DFT results

We ran DFT (PBEsol) on Nb4Zn3Al6Si3 (Pmm2) (-1% biaxial strain in the (010) plane) and found that its D(E) averaged from about 0.4 eV below to about 0.4 eV above E_F is 0.266 states/eV per atom, its ΔE vs. the undeformed cell is 2.633 meV atom⁻¹ and its average in-plane stress (tensile positive) is -2.652 GPa.
When a sheet of VSnSe4 (-1% uniaxial strain along a shortest lattice vector) is calculated with DFT-LDA, the D(E) averaged from about 0.2 eV below to about 0.2 eV above E_F is 0.381 states/eV per atom.
When CuPt-ordered In2PAs (R3m) (+1% [0001] uniaxial strain) is calculated with PET-MAD-S 1.6+D3(BJ) (machine-learned potential), the lowest q = 0 optical phonon frequency ν_opt (minus sign if imaginary) is 47.35 cm-1.
We ran PBE+D3(BJ) on Bi2 Te1 (P4/nmm) (P = 2 GPa) and found that its volumetric strain is -3.990 %.
When Bi3 In1 S3 Se3 (R3m) is calculated with DFT-LDA, the m_e* is 0.17 mₑ.
We ran SCAN on Co1 Ni1 Ru1 (P2_1/m) and found that its net magnetic moment μ is 0.83 Bohr magnetons per atom.
When alpha-CsCl (Pm-3m) (+1.5% biaxial strain in the (001) plane) is calculated with PBE0, the theoretical E_g (direct) is 6.919 eV. Measurements on unstrained CsCl (Pm-3m) find a band gap of 8.2 eV.
When ScLuO3 (P3m1) is calculated with DFT (PBE), the cell volume per atom is 12.2 Å³ per atom.